Computed values

Task: estimate the DFT-r2SCAN result for a neutral vacant germanium site (VGe) (9-fold site) in monoclinic Ca3Pt2Ge3 (space group P21/m) (32-atom supercell) (remark: doubtful: the result may have an error that comes from the set-up or the analysis).
Answer: mean radial displacement of the defect's first coordination shell (positive outward) 0.172 Å